Computed values

Q: What does PBEsol+DMFT give for Fe1 Ir3 (P4/mmm, tetragonal)?
A: The largest lasting moment of a d shell in the paramagnet is 0.777 μB, the largest instantaneous moment of a d shell is 2.034 μB and the mass enhancement of the quasiparticles is 1.394.

Q: What does PBEsol+DMFT give for Bi2 Mn1 (Pnnm, orthorhombic) (fixed MnSb2 cell)?
A: The largest lasting moment of a d shell in the paramagnet is 1.744 μB, the largest instantaneous moment of a d shell is 2.466 μB and the mass enhancement of the quasiparticles is 3.663.

Task: estimate the PBEsol+DMFT result for Ge2 Hf6 Ni1 (P-62m, hexagonal).
Answer: largest lasting moment of a d shell in the paramagnet 0.031 μB, largest instantaneous moment of a d shell 1.073 μB and mass enhancement of the quasiparticles 1.016

Task: estimate the PBEsol+DMFT result for stannite-type CuMn2InSe4 (I-42m) (-2.25% biaxial strain in the (001) plane).
Answer: largest lasting moment of a d shell in the paramagnet 4.802 μB and largest instantaneous moment of a d shell 4.823 μB

Q: What does PBEsol+DMFT give for Ag1 Ni4 (R-3m, rhombohedral) (fixed Pd4Ag cell)?
A: The largest lasting moment of a d shell in the paramagnet is 0.636 μB, the largest instantaneous moment of a d shell is 1.053 μB and the mass enhancement of the quasiparticles is 4.099.

Q: What does PBEsol+DMFT give for Co1 Fe1 Si1 V1 (F-43m, cubic)?
A: The largest lasting moment of a d shell in the paramagnet is 0.692 μB, the largest instantaneous moment of a d shell is 1.791 μB and the mass enhancement of the quasiparticles is 2.139.

Task: estimate the PBEsol+DMFT result for HfV2PtS8 (C2/m).
Answer: largest lasting moment of a d shell in the paramagnet 0.836 μB, largest instantaneous moment of a d shell 1.886 μB and mass enhancement of the quasiparticles 1.985

Task: estimate the PBEsol+DMFT result for Mo1 N1 V1 (P4/nmm, tetragonal) (fixed TaMoN cell).
Answer: largest lasting moment of a d shell in the paramagnet 0.443 μB, largest instantaneous moment of a d shell 1.855 μB and mass enhancement of the quasiparticles 1.453

Task: estimate the PBEsol+DMFT result for Co2 Fe2 Ni3 Pt1 (Fmmm, orthorhombic).
Answer: largest lasting moment of a d shell in the paramagnet 2.443 μB and largest instantaneous moment of a d shell 2.712 μB

Task: estimate the PBEsol+DMFT result for LaZrCo2Si2 (P-3m1) (-2% biaxial strain in the (0001) plane).
Answer: largest lasting moment of a d shell in the paramagnet 0.234 μB, largest instantaneous moment of a d shell 1.435 μB and mass enhancement of the quasiparticles 1.319

Task: estimate the PBEsol+DMFT result for Al5 Co1 Hf1 (P4/mmm, tetragonal).
Answer: largest lasting moment of a d shell in the paramagnet 0.069 μB, largest instantaneous moment of a d shell 1.298 μB and mass enhancement of the quasiparticles 1.072

Task: estimate the PBEsol+DMFT result for Sc3Ni2Zn (P4/mmm).
Answer: largest lasting moment of a d shell in the paramagnet 0.068 μB, largest instantaneous moment of a d shell 1.011 μB and mass enhancement of the quasiparticles 1.106